Calculated properties

hybrid DFT (HSE06) gives the (100) surface of Au₂Cu₂SnBi (I4mm) (8.4 Å film) a vacuum work function of 4.34 eV.
DFT (r2SCAN) predicts that a Zn_{Pb} center in alpha-PbO₂ (Pbcn) (1 in 8) has a substitution energy of 2.65 eV.
DFT (PBEsol) gives the (010) surface of NbW (Cmmm) (9.1 Å film) a vacuum work function of 4.70 eV.
SevenNet-0 (machine-learned potential) predicts that the (112̄0) surface of CsO₃Cl (R3m) (12.7 Å film) has a surface energy γ of 0.09 J m⁻².
hybrid DFT (HSE06) predicts that the (112̄0) surface of Sr₃Bi₂ (P3̄m1) (5.6 Å film) has a surface energy γ of 0.48 J m⁻².
LAK gives a Fe_{Mo} center (site 3 of 4) in ordered MoS₀.₅Se₁.₅ (Pmm2) (1 in 8) a calculated electronic gap between occupied and empty levels of 0.000 eV.
OFR2 predicts that Mg₃Ti₅BiO₁₅ (P1) (middle pair) has a calculated largest Eg near the Fermi energy of 1.323 eV and a calculated electronic gap between occupied and empty levels of 1.323 eV.
DFT (r2SCAN) predicts that the (010) surface of Ba₃In₂As₄ (C2/m) (8.8 Å film) has an ionization potential of 3.84 eV.
mBEEF predicts that a sheet of MnAlTe4 (P2/m) (2 layers) (remark: doubtful) has a DOS near EF (about ±0.2 eV) of 0.412 states/eV per atom.
hybrid DFT (HSE06) gives the (001) surface of TiTaSn (I4/mmm) (7.3 Å film) (remark: doubtful: it includes the strain energy of another functional's geometry) a surface energy γ of 0.97 J m⁻².
r2SCAN+rVV10 gives VB₂F₈ (C2/m) a largest local spin magnetic moment μ_spin of 2.450 μ_B.
DFT (r2SCAN) gives a neutral V_{Nb} center (next to 3 Nb and 5 W) in Nb₁₁W₅ (Pm3̄m) (32-atom cell) an average outward displacement of the defect's nearest neighbors of -0.088 Å and a displacement d_max of the most displaced host atom of 0.179 Å.
DFT (r2SCAN) gives the (101̄0) surface of TiMn₂O₆ (P3̄1m) (8.3 Å film) (remark: not the ground state) a largest local spin magnetic moment μ_spin of 2.509 μ_B.
DFT (PBEsol) predicts that Mn substituting for Nb (6-fold site) in Nb3Si2 (P4/mbm) (1 in 18) has a substitution energy of 1.41 eV.
MS1 predicts that substitutional vanadium on the Sn site in stannite-type Cu₂CdSnS₄ (1 in 4) has a net spin magnetization integrated over the cell of 1.001 μ_B and a largest local spin magnetic moment μ_spin of 1.433 μ_B.
SG4 predicts that a neutral V_{Ti} center in Ti₆N (P3̄1m) (28-atom cell) has a DOS near EF (about ±0.4 eV) of 1.073 states/eV per atom.